{"compound": "Ir₇Ce₂", "space_group": "R3̄m", "method": "DFT-r2SCAN", "log moment slope with log volume": 10.4, "hydrostatic bulk modulus [GPa]": 233}
{"compound": "Sn₃Ni₁₂Fe", "space_group": "P4/mmm", "method": "DFT-r2SCAN", "log moment slope with log volume": 0.61, "hydrostatic bulk modulus [GPa]": 190}
{"compound": "CoYF₆", "space_group": "C2", "method": "r2SCAN+U", "log moment slope with log volume": 0.00, "hydrostatic bulk modulus [GPa]": 42.5}
{"compound": "La2MgFe2", "space_group": "Cmmm", "method": "DFT-r2SCAN", "log moment slope with log volume": 0.55, "hydrostatic bulk modulus [GPa]": 40.3}
{"compound": "Al₇Mn₅Y", "space_group": "Cm", "method": "DFT-r2SCAN", "log moment slope with log volume": 1.27, "hydrostatic bulk modulus [GPa]": 87.4}
{"compound": "Sc3Zn2In", "space_group": "P4/mmm", "method": "DFT-r2SCAN", "log moment slope with log volume": 0.61, "hydrostatic bulk modulus [GPa]": 78.6}
{"compound": "NiCrP₂", "space_group": "Pmc2₁", "method": "DFT-r2SCAN", "log moment slope with log volume": 2.70, "hydrostatic bulk modulus [GPa]": 140}
{"compound": "PtFe₂CrN", "space_group": "P4/mmm", "method": "DFT-r2SCAN", "log moment slope with log volume": 0.88, "hydrostatic bulk modulus [GPa]": 183}
{"compound": "IrSr₄Ge", "space_group": "C2/c", "method": "DFT-r2SCAN", "log moment slope with log volume": -1.53, "hydrostatic bulk modulus [GPa]": 26.9}
{"compound": "ZnTi", "space_group": "P4/mmm", "method": "DFT-r2SCAN", "log moment slope with log volume": 0.88, "hydrostatic bulk modulus [GPa]": 115}
{"compound": "Ga₃RhCo₂Zr₃", "space_group": "P6̄2m", "method": "DFT-r2SCAN", "log moment slope with log volume": 2.95, "hydrostatic bulk modulus [GPa]": 147}
{"compound": "Zn₂PtCo", "space_group": "Fm3̄m", "method": "DFT-r2SCAN", "log moment slope with log volume": 0.98, "hydrostatic bulk modulus [GPa]": 160}
{"compound": "CeMgGa", "space_group": "P-62m", "method": "DFT-r2SCAN", "log moment slope with log volume": 0.20, "hydrostatic bulk modulus [GPa]": 52.2}
{"compound": "Sn₆Mn₆Zr", "space_group": "P6/mmm", "method": "DFT-r2SCAN", "log moment slope with log volume": 0.84, "hydrostatic bulk modulus [GPa]": 67.8}
{"compound": "Fe15Rh", "space_group": "Pm-3m", "method": "DFT-r2SCAN", "log moment slope with log volume": 0.45, "hydrostatic bulk modulus [GPa]": 192}
{"compound": "Li3Nb6O11", "space_group": "P-3m1", "method": "DFT-r2SCAN", "log moment slope with log volume": 0.01, "hydrostatic bulk modulus [GPa]": 119}